Task: estimate the r²SCAN+rVV10 result for trigonal Ti2Se2STe (space group P3m1) (remark: doubtful: it includes the strain energy of another functional's geometry).
Answer: energy of mixing from Ti2Se3Te and Ti2S3Te in the P3m1 structure 8.498 meV/atom